Simulation summary

[AM05] orthorhombic Al₃Au₅PdZr₃ [Imm2] (remark: doubtful: it includes the strain energy of another functional's geometry): E_mix (ref. ZrAu₂Al and ZrPd₂Al, both Fm3̄m) = -10.68 meV atom⁻¹